formula; space group; case; method; remark; result
tetragonal rutile tin dioxide; -; indium–indium complex (In_Sn–In_Sn), charge -1, spin 1/2, about Cs symmetry, nucleus: In with 6 O at 2.06 to 2.21 Å, part of the defect, 2.21 Å from the atom with the most spin; DD-PBE0 on HSE06 geometries; the isotropic part lacks core polarization; "isotropic ¹¹⁵In hyperfine coupling a -56.1 MHz; axial ¹¹⁵In hyperfine coupling b (A∥ = a + 2b) -1.41 MHz"
α-quartz SiO2; P3221; Ga on Si's site next to Ge on Si's site, charge 0, spin 1/2, about C1 symmetry, nucleus: Si with 4 O at 1.59 to 1.62 Å, 3.52 Å from the atom with the most spin; HSE06; HSE06, which gave the structure, may spread the hole too far; net spin on the atom (in its Voronoi cell) 0.000 electrons
B4 zinc oxide; -; ruthenium replacing zinc, N↑ − N↓ equivalent to 4 μB at q = +2 and 5 μB at q = +1, higher-lying local minimum at q = +2; r²SCAN; this method missed its lab check; "transition level above valence band (+2/+1) 0.36 eV; transition level below conduction band (+2/+1) 0.90 eV"
solid Al2(tBu)4(C2H5N2)(NH2) (C2H5N2 has SMILES C=N[N-]C); -; P21/c molecular crystal with 4 formula units in the primitive unit cell; r²SCAN+rVV10//rev-vdW-DF2; the same calculation in rev-vdW-DF2 missed its lab check on differences between like compounds; "static sublimation energy (no vibrations) 135.4 kJ/mol; sublimation enthalpy at 298 K (estimated as the static energy minus 2RT) 130.4 kJ/mol"
excess helium atom in a-Ta2N; -; averaged over supercells, no ZPE correction; RPBE on rescaled r²SCAN geometries; "not checked against measurements; a cell of the glass isn't fully settled; the settled glass's own saddles weren't calculated, which makes the barrier unsure; one hop may have a higher saddle; for H in metallic glasses such barriers are mostly above the measured ones; a learned potential made the glass"; activation energy of permeation (per atom, from He gas) 4.14 eV
the aqueous conversion of [AsO2(HPO4)(OH)]²⁻ (tetrahedral, singlet, ligand bound by 1 phosphoryl O, protonated at phosphoryl O) to [AsO(HPO4)(OH)3]²⁻ (trigonal bipyramidal, singlet, ligand bound by 1 phosphoryl O, protonated at phosphoryl O); -; "balanced by liquid water; ligand, in any protonation state: phosphate"; LC-ωPBE-D3(BJ)/SMD//B3LYP-D4 with no outer waters; not checked against measurements; standard Gibbs energy change at 25 °C 24.2 kJ/mol
tantalum; Im-3m, #229; Cr solute substituting for Ta at the edge dislocation with Burgers vector 1/2⟨111⟩, Burgers vector b = 1/2⟨111⟩, ξ = ⟨112⟩, glide on (110), linear defect density of 1 per 8.0 Å; PBEsol; -; "distance from Cr to its nearest atom (at the core) 2.42 Å; Löwdin charge of Cr (at the core) 0.33 e; distance of its best site from the core's centre 1.2 Å; excess Voronoi volume of its best site in the clean core -3.2 %"
isolated slab with 6 metal-atom layers built from bulk ferroelectric Pca21 HfO2 in the (010) orientation; -; polar along c, peroxide formed by adding 2 O to each face of the 26 Å² cell; r²SCAN+rVV10; "not checked against measurements; the bare film is only metastable"; "energy change from the bare film (per O added as a peroxide, taking up O2, negative if favorable) 0.027 eV; change in ionisation energy from the bare film (from the bulk band edge, mean of both faces) 1.05 eV"